Computed values

HSE06 + transition-state theory with a kT/h prefactor run on O vacancy near the amorphous Y2O3/amorphous SiO2 interface, 1.3 Å into the amorphous Y2O3 from interface 1, total charge 0, reaction: among the atoms of the O vacancy + H2, a step that breaks Y-O, Y-H, Y-O and Y-H and forms Y-H, Y-O, Y-H and Y-H (remark: one path at one site in one model; a more direct path may be much lower; an end point may not be fully relaxed; more than one step, with one saddle converged; the path dips below its end; not checked against measurements) finished: decadic logarithm of the ZPVE-corrected rate constant of the reverse reaction in s⁻¹ at 125 °C = -2.9, decadic logarithm of the ZPVE-corrected rate constant of the reverse reaction in s⁻¹ at 400 °C = 3.8
HISS + transition-state theory with a kT/h prefactor run on near-interface Ga dangling bond with three As back-bonds at Al2O3/In0.5Ga0.5As(110), 1.2 Å into the In0.5Ga0.5As from interface 1, the upper (110) face of In0.5Ga0.5As against Al2O3, total charge +1, reaction: Ga-H → bare Ga + H in a nearby bond (remark: one path at one site in one model; the bonds that change differ from those named; not checked against measurements) finished: decadic logarithm of the ZPVE-corrected rate constant of the reverse reaction in s⁻¹ at 125 °C = 10.3, decadic logarithm of the ZPVE-corrected rate constant of the reverse reaction in s⁻¹ at 400 °C = 11.6
HSE06 + transition-state theory with a kT/h prefactor run on near-interface Si dangling bond backed by three O, SiO2 on Si(001), 3.1 Å into the amorphous SiO2 from interface 1, total charge 0, reaction: Si• + NH3 → Si-NH2 + H (remark: one path at one site in one model; the bonds that change differ from those named; the products have a lower arrangement; not checked against measurements) finished: decadic logarithm of the ZPVE-corrected rate constant of the reverse reaction in s⁻¹ at 125 °C = 8.5, decadic logarithm of the ZPVE-corrected rate constant of the reverse reaction in s⁻¹ at 400 °C = 10.5
r2SCAN+rVV10 + transition-state theory with a kT/h prefactor run on trivalent Si center back-bonded to two Si atoms and one O atom near the Si(001)/HfSiO4 interface, 0.7 Å into the Si from interface 1, the upper (001) face of Si against HfSiO4, total charge 0, reaction: Si-H + H′2 → Si-H′ + HH′ (remark: one path at one site in one model; the products have a lower arrangement; the same calculation in HSE06 missed its lab check) finished: decadic logarithm of the ZPVE-corrected rate constant of the reverse reaction in s⁻¹ at 125 °C = -11.4, decadic logarithm of the ZPVE-corrected rate constant of the reverse reaction in s⁻¹ at 400 °C = -1.2
HSE06 + transition-state theory with a kT/h prefactor run on regular Zr-O bond near the interface of the (100) face of orthorhombic Hf0.5Zr0.5O2 on amorphous SiO2, 0.6 Å into the orthorhombic Hf0.5Zr0.5O2 from interface 1, total charge 0, reaction: Zr-O + H2O → Zr-OH + H-O (remark: one path at one site in one model; a route with other bond changes is lower; not checked against measurements) finished: decadic logarithm of the ZPVE-corrected rate constant of the reverse reaction in s⁻¹ at 125 °C = 5.5, decadic logarithm of the ZPVE-corrected rate constant of the reverse reaction in s⁻¹ at 400 °C = 8.8
HSE06 + transition-state theory with a kT/h prefactor run on oxygen vacancy near the GeO2/Ge(001) interface, 5.1 Å into the amorphous GeO2 from interface 2, total charge 0, reaction: Ge-Ge + a free H atom → Ge• + H-Ge, or a bridge of H (remark: one path at one site in one model; not checked against measurements) finished: decadic logarithm of the ZPVE-corrected rate constant of the reverse reaction in s⁻¹ at 125 °C = -13.6, decadic logarithm of the ZPVE-corrected rate constant of the reverse reaction in s⁻¹ at 400 °C = -2.5
HISS + transition-state theory with a kT/h prefactor run on As dangling bond (back-bonded to two Ga) near the Al2O3/As-terminated GaAs(001) interface, 0.7 Å into the GaAs from interface 1, the upper As-terminated (001) face of GaAs against Al2O3, total charge 0, reaction: As-H + H′2 → As-H′ + HH′ (remark: one path at one site in one model; an end point may not be fully relaxed; more than one step, with one saddle converged; not checked against measurements) finished: decadic logarithm of the ZPVE-corrected rate constant of the reverse reaction in s⁻¹ at 125 °C = -3.4, decadic logarithm of the ZPVE-corrected rate constant of the reverse reaction in s⁻¹ at 400 °C = 3.5
r2SCAN + transition-state theory with a kT/h prefactor run on SiO2 on Si0.5Ge0.5(001) strained to Si, Si dangling bond (backed by two Si and one Ge, a centre of the Pb family) near the interface, 0.9 Å into the Si0.5Ge0.5 from interface 1, total charge 0, reaction: Si-H + HF → Si-F + H2 (remark: one path at one site in one model; the products have a lower arrangement; not checked against measurements) finished: decadic logarithm of the ZPVE-corrected rate constant of the reverse reaction in s⁻¹ at 125 °C = -12.0, decadic logarithm of the ZPVE-corrected rate constant of the reverse reaction in s⁻¹ at 400 °C = -1.6
RPBE + transition-state theory with a kT/h prefactor run on a Si dangling bond (backed by one Ge, one O and one Si) near the interface of HfO2/SiO2 on Si0.5Ge0.5(001) strained to Si, 0.4 Å into the Si0.5Ge0.5 from interface 4, the lower (001) face of Si0.5Ge0.5 against SiO2, total charge 0, reaction: Si-H + H′2 → Si-H′ + HH′ (remark: one path at one site in one model; the products have a lower arrangement; the same calculation in HSE06 missed its lab check) finished: decadic logarithm of the ZPVE-corrected rate constant of the reverse reaction in s⁻¹ at 125 °C = -6.7, decadic logarithm of the ZPVE-corrected rate constant of the reverse reaction in s⁻¹ at 400 °C = 1.6
r2SCAN + transition-state theory with a kT/h prefactor run on •C≡Si3 defect near the Al2O3/4H-SiC(0001) interface, 0.9 Å into the 4H-SiC from interface 2, the C face, (000-1), of 4H-SiC against Al2O3, total charge +1, reaction: C-H → bare C + H in a nearby bond (remark: one path at one site in one model; the bonds that change differ from those named; the same calculation in HSE06 missed its lab check) finished: decadic logarithm of the ZPVE-corrected rate constant of the reverse reaction in s⁻¹ at 125 °C = -16.2, decadic logarithm of the ZPVE-corrected rate constant of the reverse reaction in s⁻¹ at 400 °C = -4.1